Formula, Symmetry, Method, Maximal altermagnetic spin-splitting energy [eV], Mean altermagnetic band splitting [eV], Energy of the lowest non-altermagnetic order relative to the lowest altermagnetic order [meV per magnetic atom]
alpha-Fe2O(PO4), -, r²SCAN+U, 0.05, 0.005, 14.1
V5SiO8, "F-43m, cubic", r²SCAN+U, 0.30, 0.031, 0.8
InOsO4, I41md, r2SCAN meta-GGA, 0.53, 0.116, 43.9
Mo8O21, "C2, monoclinic", r²SCAN+U, 0.48, 0.111, 0.7